DFT results

* monoclinic Pt6Si5 [P21/m, monoclinic]: DFT-r2SCAN volume 15.3 Å³/atom
* Fe2HfGe [Fm-3m]: r2SCAN+rVV10 hole mass in the heaviest direction 0.44 mₑ, holes' distance to the next band at their edge 0.00 eV, holes' least distance to the next band, among the states near their edge 0.00 eV, distance from the holes' edge to the other spin's 0.00 eV
* rhombohedral BiF3H8N2PbTe2 [R3m, rhombohedral]: DFT-r2SCAN density 4.76 g/cm³, energy above competing phases 39 meV/atom, cohesive energy 3.29 eV/atom
* c-indium(III) oxide: DFT-HSE06 calculated band gap 2.60 eV [expt.: optical gap = 3.75 eV (cubic bixbyite)]
* SrWO4 [I41/amd], (100) surface: r2SCAN+rVV10 ionization potential 7.70 eV
* In3TaSe4 [I-43m]: r2SCAN+rVV10 volume 29.4 Å³/atom
* hexagonal chromium dinitride [P63/mmc, hexagonal], temperature: 300: DFT-HSE06 lattice thermal conductivity along c at 300 K by the Boltzmann equation in HSE06 241.57 W/(m K)
* monoclinic (NH3OH)N5·2H2O [P21/c, monoclinic]: the Bethe-Salpeter equation for an X-ray absorption spectrum (on r2SCAN's bands) cross-section at the first peak of the N K edge by the Bethe-Salpeter equation 5.83 Mb